Computed values

compound	symmetry	functional	theoretical VBM–CBM gap [eV]
Na₃Li₃MgI₈	R3̄m, #166	r2SCAN+rVV10	4.09